r2SCAN gives RhZn5 [#71] an imaginary part of the interband dielectric function at 3 eV of 19 and an imaginary part of the interband dielectric function at 5 eV of 10.
r2SCAN predicts that ZrAuGaAl [#47] has an imaginary part of the interband dielectric function at 3 eV of 17 and an imaginary part of the interband dielectric function at 5 eV of 12.